Simulation summary

Crystal; Symmetry; Case; lab value; Method; Remark; Result
Al₂GaP₂As; P3m1, #156; (112̄0) facet, t_film = 7.8 Å; -; SCAN; doubtful: it includes the strain energy of another functional's geometry; surface energy 0.93 J/m2
AuLiGa; F4̄3m, #216; (110) facet, t_film = 14.9 Å; -; PBE+D3(BJ); -; work function 3.34 eV
Hg2TeS; P-4m2; -; -; Stillinger-Weber (force field); -; bulk modulus 51 GPa
Pb₂SnO₃; P2₁/m, #11; neutral Li interstitial, 24-atom host supercell, chemical potentials taken from the elemental phases; -; DFT-PBE; doubtful: it includes the strain energy of another functional's geometry; formation energy 0.20 eV
Sb2Se3; Pnma; sheet, 1 layer; -; DFT (LDA); doubtful; electron effective mass 0.14 m_e
SnSi3; C2/m; Al substituting for Sn, 1 in 8; -; DFT-r2SCAN; -; density of states within about 0.4 eV of the Fermi level 0.119 states/eV per atom
NbSe2; R-3m; sheet, 1 layer; -; optB88-vdW; -; formation energy -0.74 eV/atom
Au₃CuSn₄; C2/m, #12; -; -; PET-MAD-S 1.6 (machine-learned potential); -; formation energy -0.09 eV/atom
α-quartz GeO₂; P3₂21, #154; -; band gap = 6.6 eV (hexagonal, quartz type); HSE06@PBE; -; "computed widest gap near the Fermi level 5.263 eV; computed gap between filled and empty levels 5.263 eV"
ZrHf₃O₈; Cmmm, #65; -; -; DFT-PBE; -; volume 12.9 Å³/atom
LiZnPS₄; I4̄, #82; Ge atom occupying a P lattice site, site fraction 1/5; -; DFT-r2SCAN; -; substitution energy 1.29 eV
FeNi₂; I4/mmm, #139; (001) facet, t_film = 5.3 Å; -; DFT-PBE; -; work function 4.62 eV